Calculated properties

anatase TiO$_2$:Al,Cl (2 Al replacing Ti, 2 Cl replacing O, 8-formula-unit cell), lowest-energy configuration in the search, zero-stress geometry, symmetry P$\bar{1}$, a ≤ b along the parent anatase axes / PBEsol on r2SCAN+rVV10 geometries (remark: this method missed its lab check) / ion-clamped dielectric constant in the a direction: 5.05 / relative permittivity at optical frequencies for E ∥ b: 5.19 / high-frequency dielectric constant along c: 4.41
SrTiO$_3$ (perovskite), (110) film at -1% biaxial strain, space group Imm2, pseudocubic axes a ≤ b / PBEsol on r2SCAN+rVV10 geometries (remark: this method missed its lab check) / ion-clamped dielectric constant in the a direction: 6.31 / relative permittivity at optical frequencies for E ∥ b: 6.31 / high-frequency dielectric constant along c: 6.32